Q: What does MACE-MPA-0 (machine-learned potential) give for SrCaNb2O6 (P4/mmm, #123) (m/n superlattice, m = 2, n = 2)?
A: The E_form is -2.86 eV per atom.

Q: What does RPA@r2SCAN give for Cu2AlGaO4 (P-3m1) (1 + 1 superlattice)?
A: The E_form is -1.97 eV per atom.